ordered Ge0.5Sn1.5ZnO3 in P4mm, tetragonal by rev-vdW-DF2 → computed VBM–CBM gap 1.41 eV
MoFe3B3 in Cmcm by DFT (PBE) → unit-cell edge length a 2.996 angstrom, lattice parameter b 8.253 angstrom, length of lattice vector c 10.47 angstrom
IrAg3N in Pm-3m by SevenNet-0 (machine-learned potential) → volume 15.5 Å³/atom
Sr2HfSnO6 in P4/m, at 12 GPa by DFT (PBEsol) → unit-cell edge length a 5.550 angstrom, length of lattice vector c 4.073 angstrom, ρ 7.524 g/cm³, mean nearest-neighbor separation 2.120 angstrom, minimum first-shell distance around Sr 2.530 angstrom, maximum first-shell Sr–neighbour separation r_max 2.775 angstrom
ordered SnGe0.5Si1.5N4 in Pm, monoclinic by PET-OMAD-S (machine-learned potential) → ΔH_f -0.53 eV/atom
Sn4SeTe3 in P4/mmm, on the lattice of Ge4SeTe3 by DFT (PBEsol) → computed VBM–CBM gap 0.00 eV
AgS2Sb in Pmmm, orthorhombic, biaxially strained by +2.4% in the (001) plane by PW91 → density of states N(E) averaged over approximately E_F ± 0.2 eV 0.557 states/eV per atom, average v_F 5.035 10⁵ m/s
CaF3K in Pm-3m, cubic by DFT-LDA → modulus of rigidity (Hill average) 28.77 GPa, VRH-averaged elastic modulus E 74.90 GPa, elastic modulus C11 146.8 GPa, elastic modulus C12 21.11 GPa, elastic modulus C44 16.01 GPa